{"compound": "barium silver zinc antimonide (Ba₂AgZn₃Sb₄)", "space_group": "No. 21", "system": "Sb-site Ge (Ge_Sb) (site 1 of 3), 1 in 12", "method": "r²SCAN", "remark": "doubtful", "D(E) averaged from about 0.4 eV below to about 0.4 eV above EF [states/eV per atom]": 0.210}